Computed values

formula & space group & case & lab value & method & remark & E$_{form}$ [eV/atom] \\
\hline
Al$_3$Cr & I4/mmm, no. 139 & - & Al3Cr (phase not stated): formation enthalpy -12 kcal/mol (298 K) & HSE06 hybrid DFT & not the ground state & -0.12 \\
B$_4$CrNb$_4$Os & P4/m, no. 83 & - & - & r2SCAN meta-GGA & - & -0.66 \\
Ga$_2$InRu$_8$Ti$_2$Zn$_3$ & I4/mmm, no. 139 & - & - & PET-OMat-S (machine-learned potential) & - & -0.19 \\
Cu3InSnBi & R3 & - & - & OFR2 & doubtful: it includes the strain energy of another functional's geometry & 0.20 \\
Ag$_2$Ge$_3$ & P6$_3$/mmc, no. 194 & - & - & PET-OMAD-S (machine-learned potential) & - & 0.23 \\
GaNi$_2$Y$_4$Zn & R$\bar{3}$m, no. 166 & - & - & r2SCAN meta-GGA & - & -0.41 \\
magnesium orthogermanate (Mg$_2$GeO$_4$) & Cmc2$_1$, no. 36 & - & - & HSE06 hybrid DFT & - & -2.35 \\
InPd4NiSn2 & Amm2 & - & - & DFT-LDA & doubtful: it includes the strain energy of another functional's geometry & -0.39 \\
La$_2$LiNiSn$_4$ & Amm2, no. 38 & - & - & DFT (PBEsol) & - & -0.69 \\
Ag$_2$HfSe$_3$ & C2/m, no. 12 & - & - & HSE06 hybrid DFT & - & -0.82 \\
IrAsTe & Pmn21 & - & - & optB88-vdW & - & -0.23 \\
MgPbSe$_2$ & Amm2, no. 38 & - & - & r2SCAN+rVV10 & - & -0.85 \\
B20 chromium monosilicide & - & - & formation enthalpy -53.6 kJ/mol & DFT-LDA & doubtful: it includes the strain energy of another functional's geometry & -0.35 \\
Hf$_2$PtS$_6$ & P$\bar{3}$m1, no. 164 & - & - & RPA@r2SCAN & - & -1.38 \\
Ag$_2$ClI$_5$Na$_4$ & C2/m, no. 12 & - & - & SevenNet-l3i5 (machine-learned potential) & - & -1.06 \\
MnWP2 & P63/mmc & - & - & HSE06 hybrid DFT & doubtful: it includes the strain energy of another functional's geometry & -0.32 \\
ordered Cd$_{0.125}$Zn$_{0.875}$Se & P3m1, no. 156 & - & - & r2SCAN-L & doubtful: it includes the strain energy of another functional's geometry & -0.76 \\
C$_4$SiTa$_2$V & P3m1, no. 156 & - & - & r2SCAN meta-GGA & - & -0.09 \\
Cd$_2$Cl$_6$Mg & C2/m, no. 12 & - & - & vdW-DF2 & doubtful: it includes the strain energy of another functional's geometry & -1.64 \\
CuFeNi$_2$Pt & Pm, no. 6 & ordered Pm structure with 43% unlike-atom pairs & - & MACE-MPA-0 (machine-learned potential) & - & 0.01 \\
Se$_4$SnZr & C2/m, no. 12 & - & - & revTPSS & doubtful: it includes the strain energy of another functional's geometry & -0.85 \\
Au$_2$Mg$_2$Pb$_2$Sr & R$\bar{3}$m, no. 166 & - & - & HSE06 hybrid DFT & - & -0.45 \\
In$_2$KO$_2$Tl & Cm, no. 8 & - & - & WC & doubtful: it includes the strain energy of another functional's geometry & -0.90 \\
Cr$_3$CuPt$_4$ & P4/mmm, no. 123 & - & - & SevenNet-l3i5 (machine-learned potential) & not the ground state & -0.23 \\
C$_2$HfMg$_2$V$_3$ & P3m1, no. 156 & - & - & r2SCAN meta-GGA & - & -0.34 \\
MgSSc$_3$ & Cmcm, no. 63 & - & - & TM & doubtful: it includes the strain energy of another functional's geometry & -0.79 \\
lanthanum yttrium oxide (LaYO$_3$) & P2/c, no. 13 & - & - & HSE06 hybrid DFT & doubtful: it includes the strain energy of another functional's geometry & -3.58 \\
TiMnPtIn & F-43m & - & - & DFT (PBEsol) & doubtful & -0.32 \\
Be2C3 & Pnnm & - & - & DFT-LDA & doubtful: it includes the strain energy of another functional's geometry & 0.36 \\
SeTe & P6$_3$mc, no. 186 & - & - & r2SCAN meta-GGA & - & 0.36 \\
Sn4S3Te & C2/m & - & - & PET-OMat-S (machine-learned potential) & - & -0.37 \\
Pd2Se & P63/mmc & - & - & HSE06 hybrid DFT & - & -0.28 \\